r2SCAN+rVV10 with HSE06 band edges run on cubic SiGe (110)/cubic AlAs (110) interface finished: valence-band edge of SiGe above that of AlAs = 0.952 eV, conduction-band edge of SiGe above that of AlAs = -0.0200 eV
r2SCAN+rVV10 with HSE06 band edges run on R-3m KLaTe2(10-14) on F-43m GaAs(110) finished: valence-band edge of KLaTe2 above that of GaAs = -0.516 eV, conduction-band edge of KLaTe2 above that of GaAs = 0.137 eV